According to DFT-HSE06, a neutral native Ga interstitial in Al$_{4}$GaIn$_{2}$As$_{7}$ (space group R3m, No. 160) (42-atom supercell, referenced to the pure elements) (remark: doubtful: it includes the strain energy of another functional's geometry) has a formation energy of 3.37 eV.
At the DFT-PBEsol level, a neutral As-on-Pd antisite (next to 3 As, 8 Pd and 1 Pt) in PtPd8As2 (space group P-1) (33-atom cell, from the pure elements) shows a formation energy of 0.03 eV.
According to DFT (LDA), a neutral Ni monovacancy (site 3 of 4) in Ni$_{8}$Y$_{3}$La (space group Cm, No. 8) (36-atom supercell, referenced to the pure elements) (remark: doubtful: it includes the strain energy of another functional's geometry) has a formation energy of 2.02 eV.
According to PET-MAD-S 1.6 (machine-learned potential), a neutral Zn vacancy (8-fold site) in Sr3Zn8Ga3 (space group P-1) (28-atom cell, from the pure elements) (remark: doubtful: a label or description may not fit the structure that was computed) has a formation energy of 0.94 eV.
At the DFT-r2SCAN level, a neutral Pd monovacancy in InPdPtZr (space group F-43m, No. 216) (32-atom supercell, referenced to the pure elements) shows a formation energy of 0.85 eV.
At the PET-OMAD-S (machine-learned potential) level, a neutral Se monovacancy (3-fold site) in Zr$_{4}$ScSe$_{8}$ (space group R-3m, No. 166) (26-atom supercell, referenced to the pure elements) shows a formation energy of 3.35 eV.
At the PET-MAD-S 1.6 (machine-learned potential) level, a neutral Ta monovacancy (14-fold site) in IrTa$_{8}$ (space group I4/mmm, No. 139) (supercell size: 27 atoms, chemical potential limit: Ta-rich) shows a formation energy of 2.65 eV.
According to DFT-r2SCAN, neutral Ba on the Tl site (site 2 of 2) in Tl$_{2}$SrBaI$_{6}$ (space group R3, No. 146) (30-atom supercell, referenced to the pure elements) has a formation energy of -1.30 eV.
At the r2SCAN+SOC level, a neutral Pd vacancy (6-fold site) in LaPd4B (space group P6/mmm) (36-atom cell, from the pure elements) (remark: doubtful: it includes the strain energy of another functional's geometry) shows a formation energy of 1.55 eV.
At the DFT (LDA) level, neutral interstitial O in Ge$_{2}$C (space group I4$_{1}$/amd, No. 141) (supercell size: 30 atoms, chemical potential limit: C-rich) (remark: doubtful: it includes the strain energy of another functional's geometry) shows a formation energy of -2.23 eV.
According to MACE-MPA-0 (machine-learned potential), neutral Ru on the Si site (site 1 of 2) in Ni$_{2}$CoRuSi$_{8}$ (space group I4/mmm, No. 139) (24-atom supercell, referenced to the pure elements) has a formation energy of 0.63 eV.
According to DFT-r2SCAN, a neutral O vacancy (site 3 of 3) in K6Fe2O5 (space group Cm) (26-atom cell, from the pure elements) (remark: doubtful: the cell isn't fully relaxed) has a formation energy of 5.10 eV.